Calculated properties

Cu4 P8 Si1 (space group #88) by HSE06 hybrid DFT → net magnetic moment μ 0.00 Bohr magnetons per atom
IrS2 (space group P-3m1), (0001) surface by r2SCAN meta-GGA → work function φ 5.76 eV